First-principles data

Formula & Space group & System & Functional & Remark & Result \\
\hline
SrFeRuO₆ & P312, no. 149 & - & GGA-PBEsol & doubtful & formation energy -1.6 eV per atom \\
ScTiNi & Pnma, no. 62 & - & vdW-DF-cx & - & density of states within about 0.4 eV of the Fermi level 0.886 states/eV per atom \\
ScPt₂Zn₂Ga₂ & R-3m, no. 166 & Ga_Pt×, 28-atom cell, from the pure elements & HSE & doubtful: it includes the strain energy of another functional's geometry & formation energy 1.5 eV \\
Rb₂AuCuTe₂ & C2/m, no. 12 & (100) surface, 8.0 Å film & PET-OMAD-S (machine-learned potential) & - & surface energy 0.1 J/m² \\